Computed values

Formula, Symmetry, Method, net spin moment [μB/atom]
orthorhombic Ni2PtFe, Pmm2, DFT-LDA, 1.16